r2SCAN run on Ba2OsH6 (space group Fm-3m, #225) finished: average Bader charge of Ba = 1.45 e, average Bader charge of Os = 0.08 e, average Bader charge of H = -0.50 e
r2SCAN run on Ni4Sb (space group Imma, #74) finished: average Bader charge of Ni = -0.07 e, average Bader charge of Sb = 0.29 e
r2SCAN run on Sr2ZnSbO6 (space group I4/m, #87) finished: average Bader charge of Sr = 1.64 e, average Bader charge of Zn = 1.48 e, average Bader charge of Sb = 3.03 e, average Bader charge of O = -1.30 e
r2SCAN run on NaGaSiS4 (space group Cmcm, #63) finished: average Bader charge of Na = 0.87 e, average Bader charge of Ga = 1.35 e, average Bader charge of Si = 2.71 e, average Bader charge of S = -1.23 e
r2SCAN+rVV10 run on ordered La2BiSb0.5As0.5 (space group P2/m, #10) finished: average Bader charge of La = 1.59 e, average Bader charge of Bi = -1.52 e, average Bader charge of Sb = -1.61 e, average Bader charge of As = -1.72 e
r2SCAN run on Ca2YZn3 (space group P4/mmm, #123) finished: average Bader charge of Ca = 1.29 e, average Bader charge of Y = 1.48 e, average Bader charge of Zn = -1.35 e
r2SCAN run on AcRh2Si (space group Cmcm) finished: average Bader charge of Ac = 1.68 e, average Bader charge of Rh = -1.09 e, average Bader charge of Si = 0.49 e
r2SCAN run on CaCu4ZnGa2 (space group R-3m, #166) finished: average Bader charge of Ca = 1.40 e, average Bader charge of Cu = -0.35 e, average Bader charge of Zn = 0.17 e, average Bader charge of Ga = -0.08 e